Q: What does ωB97M-V/SMD//B3LYP-D4 with no outer waters give for aqueous-phase [TiCl$_2$(OH)$_2$(H$_2$O)$_2$]− (distorted octahedral, doublet)?
A: The lowest Wiberg index of any titanium–chlorine bond is 0.46, the WBI_max(Ti–Cl) is 0.47, the WBI_min(Ti–OH) is 0.73, the max Wiberg BO for Ti–hydroxo bonds is 0.87 and the Wiberg bond index between titanium and the aqua ligand is 0.21.